Calculated properties

Formula & Case & Theory & Remark & Result \\
\hline
reactant complex (RC) for the ligand-exchange reaction ScHBr$_{2}$ + BH$_{3}$ → ScH$_{2}$Br + BH$_{2}$Br in the gas phase & singlet spin state & PBE0-D3(BJ)//ωB97X-D3(BJ) & not checked against measurements & enthalpy at 298 K with respect to the infinitely separated reactants -255.0 kJ/mol \\
reaction Sc(MeCp)3* → Sc(cyclo[C(CH2)CHCHCHCH])(MeCp)2* + H* on Al/Sc-terminated Al3Sc(111) precovered with 6.9 H per nm² & surface cell area 2.03 nm² & rev-vdW-DF2 & this method missed its lab check on clean surfaces' barriers; the surface itself rearranges; the barrier may be too high, as the path starts above the reactants' lowest state; the search may have missed a lower arrangement of the layer & forward barrier E$_{a}$,fwd, referenced to the adsorbed reactant 1.32 eV \\